Simulation summary

Task: estimate the r2SCAN+rVV10 result for ScBiSb2Te6 (R3m, rhombohedral).
Answer: CBM effective mass 0.42 m0

Task: estimate the AM05 result for Cs6H4IBr (C2/m, monoclinic).
Answer: CBM effective mass 0.50 m0

Task: estimate the TASK result for ScAl4Sb3P2 (P1, triclinic) (remark: doubtful).
Answer: CBM effective mass 0.48 m0

Task: estimate the LDA result for Cs2Ag2ZrS4 (C222).
Answer: CBM effective mass 0.35 m0

Q: What does WC give for HfZrRh2Sb2 (R3m, rhombohedral)?
A: The CBM effective mass is 1.63 m0.

Q: What does vdW-DF2 give for Na2WO2F4 (C2/m) (remark: doubtful)?
A: The CBM effective mass is 6.49 m0.

Q: What does PBEsol give for ordered Hg0.2Zn0.8Te (R3m, rhombohedral)?
A: The CBM effective mass is 0.05 m0.

Task: estimate the PBEsol result for KMgN3O6 (R3, rhombohedral).
Answer: CBM effective mass 3.55 m0